{"formula": "Hf2WAlGa2", "sg": "C2/m", "xc": "MACE-MPA-0 (machine-learned potential)", "GH [GPa]": 79.99, "Young's modulus (Voigt–Reuss–Hill average) [GPa]": 207.2, "highest zone-center phonon frequency of the computed cell [1/cm]": 315.8, "Hf2WAl3–Hf2WGa3 mixing energy (R-3m endmembers as reference) [meV atom⁻¹]": -14.97, "Poisson's ratio from the Hill-averaged bulk and shear moduli": 0.295, "longitudinal wave velocity of the polycrystalline aggregate [km/s]": 4.887}
{"formula": "Y3HfNi8", "sg": "R3m", "case": "neutral Y vacancy (next to 3 Hf, 12 Ni and 1 Y), 36-atom cell", "xc": "HSE03", "electronic DOS in a window of about ±0.4 eV centered on the Fermi energy [states/eV per atom]": 0.536}
{"formula": "Ta2AuAl(100) surface", "sg": "I4/mmm", "case": "t_film = 3.9 Å", "xc": "vdW-DF3-opt1", "work function [eV]": 4.34}
{"formula": "Sc5GeS5", "case": "thin (100)-oriented layer, slab thickness of about 11 Å, surface indexed in the ordered cell", "xc": "DFT-LDA", "work function [eV]": 3.97}